Formula & Space group & Functional & Remark & Result \\
\hline
AlGaSrTe$_{4}$ & P4/nbm & r²SCAN+D3(BJ) & doubtful & ε$_{∞}$ (isotropic average) 7.490; isotropically averaged refractive index n(λ → ∞) 2.737 \\
HfNb3O6 & R-3 & PBEsol & doubtful & ε$_{∞}$ (isotropic average) 7.046; isotropically averaged refractive index n(λ → ∞) 2.655 \\
Na3LiCl2I2 & C2 & r²SCAN+D3(BJ) & - & ε$_{∞}$ (isotropic average) 2.465; isotropically averaged refractive index n(λ → ∞) 1.570 \\
ordered Ga$_{0.4}$Al$_{0.6}$N & R3m & r²SCAN+D3(BJ)-ATM & - & ε$_{∞}$ (isotropic average) 4.683; isotropically averaged refractive index n(λ → ∞) 2.164; refractive index difference n$_{e}$ − n$_{o}$ -0.003 \\